Q: What does HISS give for Pt2Pd2Ni2AlGa (space group #47) ((2+2) SL) (remark: doubtful)?
A: The volume is 13.8 Å³/atom.

Q: What does r²SCAN give for TiVB2 (space group #26) ((1+1) SL)?
A: The volume is 9.8 Å³/atom.